First-principles data

BaSbAs in P21/m, +0.5% uniaxial strain along [001]
functional: DFT-r2SCAN
remark: doubtful
density of states within about 0.2 eV of the Fermi level: 0.292 states/eV per atom

In2AlP2As in No. 139
functional: BEEF-vdW
density of states within about 0.2 eV of the Fermi level: 0.508 states/eV per atom
shear modulus (Hill average): 32.68 GPa
Young's modulus (Hill average): 84.89 GPa
elastic constant C11: 118.7 GPa
elastic constant C12: 58.39 GPa
elastic constant C13: 36.04 GPa

AuPt2CoGe2 in No. 187
functional: DFT-HSE06
density of states within about 0.2 eV of the Fermi level: 0.446 states/eV per atom

B2 lead telluride
functional: DFT-r2SCAN
density of states within about 0.2 eV of the Fermi level: 0.549 states/eV per atom
mean Fermi velocity: 5.696 10⁵ m/s

WNi2 in Cmcm, +2% biaxial strain in the (001) plane
functional: BLYP
density of states within about 0.2 eV of the Fermi level: 0.736 states/eV per atom

PdB2SiO6 in No. 148
functional: MS-PBEl
remark: doubtful: a missing or small moment may come from starting with too little spin, or none
density of states within about 0.2 eV of the Fermi level: 0.989 states/eV per atom

Pt3HgIn2 in P4/mmm
functional: DFT-HSE06
density of states within about 0.2 eV of the Fermi level: 0.287 states/eV per atom

Co5PtCu in No. 107, under +0.75% shear between [110] and [001]
functional: DFT-PBEsol
density of states within about 0.2 eV of the Fermi level: 1.023 states/eV per atom
spin polarisation near the Fermi level: -65.78 %
largest spin moment on one atom: 1.723 μB
energy relative to the unstrained cell: 0.308 meV/atom
shear stress: 1.163 GPa

Hf4TaN4 in No. 87
functional: DFT-HSE06
density of states within about 0.2 eV of the Fermi level: 0.210 states/eV per atom

Ta3NbW2Co2 in Pmm2
functional: MS-B86bl
remark: doubtful: a missing or small moment may come from starting with too little spin, or none
density of states within about 0.2 eV of the Fermi level: 0.884 states/eV per atom

Pt2PdNi3 in P2/m, on the lattice of Co2PdNi3
functional: DFT (LDA)
density of states within about 0.2 eV of the Fermi level: 1.683 states/eV per atom
spin polarisation near the Fermi level: -26.34 %
largest spin moment on one atom: 0.442 μB

cubic perovskite barium bismuthate, P = 2 GPa
functional: SCAN
density of states within about 0.2 eV of the Fermi level: 0.151 states/eV per atom

Y2Ni3ZnGe4 in No. 115
functional: r²SCAN+rVV10
density of states within about 0.2 eV of the Fermi level: 0.343 states/eV per atom

La2P in No. 139, -2.25% equibiaxial strain in (001), other strain components zero
functional: DFT-r2SCAN
density of states within about 0.2 eV of the Fermi level: 1.150 states/eV per atom
energy relative to the unstrained cell: 13.66 meV/atom
mean in-plane stress, positive in tension: -3.687 GPa

VSn in No. 191, biaxial ε∥ = +2%, (10-10) plane
functional: vdW-DF
density of states within about 0.2 eV of the Fermi level: 0.876 states/eV per atom

NbNi2 in Fd-3m
functional: WC
density of states within about 0.2 eV of the Fermi level: 1.700 states/eV per atom

LaPtPdIn in No. 186
functional: DFT-HSE06
density of states within about 0.2 eV of the Fermi level: 0.380 states/eV per atom

HfAgZn2 in No. 225, at the lattice parameters of LaAgZn2
functional: vdW-DF-cx
density of states within about 0.2 eV of the Fermi level: 0.520 states/eV per atom
mean Fermi velocity: 5.234 10⁵ m/s
elastic constant C11: 33.70 GPa
elastic constant C12: 26.24 GPa
elastic constant C44: -18.04 GPa

Ta2V in No. 139
functional: DFT-PBEsol
density of states within about 0.2 eV of the Fermi level: 1.499 states/eV per atom
mean Fermi velocity: 4.077 10⁵ m/s
shear modulus (Hill average): 56.12 GPa
Young's modulus (Hill average): 154.1 GPa
elastic constant C11: 293.1 GPa
elastic constant C12: 146.1 GPa

Mg4Rh2PtAu in No. 166, biaxial ε∥ = -0.5%, (0001) plane
functional: DFT-PBEsol
density of states within about 0.2 eV of the Fermi level: 0.174 states/eV per atom
energy relative to the unstrained cell: 0.697 meV/atom
mean in-plane stress, positive in tension: -1.406 GPa

Ta6V2Pd in Immm, +0.5% uniaxial strain along [010]
functional: DFT-HSE06
density of states within about 0.2 eV of the Fermi level: 0.642 states/eV per atom
energy relative to the unstrained cell: 0.320 meV/atom
uniaxial stress, positive in tension: 1.118 GPa

NiCo in No. 221
functional: SCAN+rVV10
density of states within about 0.2 eV of the Fermi level: 0.917 states/eV per atom
mean Fermi velocity: 3.724 10⁵ m/s
spin polarisation near the Fermi level: -66.59 %
largest spin moment on one atom: 1.977 μB
experimental value: NiCo (Fm-3m): ordered moment 1.8 μB (for Co, neutron diffraction)

V6WMn in No. 65
functional: OFR2
density of states within about 0.2 eV of the Fermi level: 1.162 states/eV per atom

W2Ta3Ni in No. 123
functional: DFT (LDA)
density of states within about 0.2 eV of the Fermi level: 0.918 states/eV per atom

HfZr2C2 in No. 71
functional: r²SCAN+rVV10
density of states within about 0.2 eV of the Fermi level: 0.420 states/eV per atom

Rh3Ru5 in P2/m, at 6 GPa
functional: vdW-DF2
density of states within about 0.2 eV of the Fermi level: 0.999 states/eV per atom

CsHfBr3 in No. 194, at the lattice parameters of CsHfI3
functional: DFT-r2SCAN
density of states within about 0.2 eV of the Fermi level: 0.573 states/eV per atom

U2N2Te in No. 139, under +1.8% shear between [100] and [001]
functional: DFT-r2SCAN
density of states within about 0.2 eV of the Fermi level: 0.520 states/eV per atom
spin polarisation near the Fermi level: 100 %
largest spin moment on one atom: 1.973 μB

Ag4Sb in No. 12
functional: MS-PBEl
density of states within about 0.2 eV of the Fermi level: 0.281 states/eV per atom

Co5Pd in P-3m1
functional: WC
density of states within about 0.2 eV of the Fermi level: 1.099 states/eV per atom
spin polarisation near the Fermi level: -71.68 %
largest spin moment on one atom: 1.841 μB

Ru2Ni2Cu2AlGa in P4mm
functional: PBEsol+SOC
density of states within about 0.2 eV of the Fermi level: 0.997 states/eV per atom

Cr4CoNiB4 in No. 47
functional: revTPSS
density of states within about 0.2 eV of the Fermi level: 0.664 states/eV per atom